TiSi2 (space group P6222), slip by 1/3[11-20] on (0001), between atomic planes 2.19 Å apart
functional: PBEsol on r2SCAN geometries
remark: not checked against measurements
unstable stacking energy, atoms relaxed laterally as well as along the fault normal: 1291 mJ/m²

Ru (space group Fm-3m), slip by 1/6[11-2] on (111), under 2% tensile biaxial strain in the plane
functional: PBEsol on r2SCAN geometries
remark: not checked against measurements
unstable SFE with out-of-plane relaxation only: 533 mJ/m²
γ-surface energy at the full slip vector, atoms relaxed only perpendicular to the slip plane: -721 mJ/m²

molybdenum disilicide (space group I4/mmm), slip on (013) with slip vector [100], d = 2.00 Å between the atomic planes on either side of the cut
functional: LDA on r2SCAN geometries
remark: not checked against measurements
unstable SFE with out-of-plane relaxation only: 3084 mJ/m²

Ag₃Sn (space group Pmmn), slip on (001) with slip vector [010], sheared between atomic layers spaced 1.70 Å, unit-cell edges in the order b < c < a
functional: LDA on r2SCAN geometries
remark: not checked against measurements
unstable SFE with out-of-plane relaxation only: 912 mJ/m²

boron arsenide (space group F4̄3m), shear displacement of 1/6[112̄] across the (111) slip plane, glide-set plane, stretched 3% along the slip-plane normal, with the work term of that constant normal stress included in the energy
functional: r2SCAN
remark: not checked against measurements
unstable SFE with out-of-plane relaxation only: 2314 mJ/m²
fractional slip displacement at the energy maximum, relaxed only along the plane normal: 0.5
theoretical shear strength from the maximum slope of the γ-surface slip path, with relaxation only perpendicular to the slip plane: 40.62 GPa
γ-surface energy at the full slip vector, atoms relaxed only perpendicular to the slip plane: 16.1 mJ/m²

aluminum nitride (space group P6₃mc), shear displacement of 1/3[11̄00] across the (0001) slip plane, glide set, 2% biaxial compressive strain in the slip plane
functional: r2SCAN
remark: not checked against measurements
unstable SFE with out-of-plane relaxation only: 2719 mJ/m²
fractional slip displacement at the energy maximum, relaxed only along the plane normal: 0.5
theoretical shear strength from the maximum slope of the γ-surface slip path, with relaxation only perpendicular to the slip plane: 48.51 GPa
γ-surface energy at the full slip vector, atoms relaxed only perpendicular to the slip plane: 155 mJ/m²

gallium(III) oxide (space group R3̄c), shear displacement of 1/3[21̄1̄0] across the (011̄2) slip plane, d = 1.43 Å between the atomic planes on either side of the cut
functional: r2SCAN
remark: not checked against measurements; a relaxation didn't converge; the crystal came apart on this path, so it's no barrier to slip
unstable SFE with out-of-plane relaxation only: 3705 mJ/m²
fractional slip displacement at the energy maximum, relaxed only along the plane normal: 0.46
theoretical shear strength from the maximum slope of the γ-surface slip path, with relaxation only perpendicular to the slip plane: 32.66 GPa

CdS (space group P63mc), slip by 1/3[2-1-10] on (0001), in the shuffle set
functional: HSE06 on r2SCAN geometries
remark: not checked against measurements
unstable SFE with out-of-plane relaxation only: 610 mJ/m²